First-principles data

Ba3Sc2Cu2O5Te2 (space group I4/mmm) by GGA-PBEsol (remark: doubtful) => static dielectric constant 25
LiYAuAl (space group F-43m) by GGA-PBEsol (remark: doubtful) => static dielectric constant 27
Ga3InS6 (space group R3) by r²SCAN (remark: doubtful) => static dielectric constant 25
BaB2GeO6 (space group R-3), -0.75% [0001] uniaxial strain by r2SCAN+D3(BJ) => static dielectric constant 10
SrCaPb2TeSe3 (space group Pm) by GGA-PBEsol (remark: doubtful) => static dielectric constant 32
orthorhombic strontium zirconium oxide (space group Pnma), biaxial ε∥ = -1%, (001) plane by r²SCAN => static dielectric constant 33 [experimental value: unstrained SrZrO3 (Pnma): static permittivity = 38 (ceramic, 293 K)]
Ge3Se4O2 (space group P1), +2.4% (010) biaxial strain, out-of-plane dimension fixed by r²SCAN => static dielectric constant 10
BaSr2CaSe4 (space group Cmmm), +1.5% biaxial strain in the (010) plane, other dimensions held by r²SCAN => static dielectric constant 12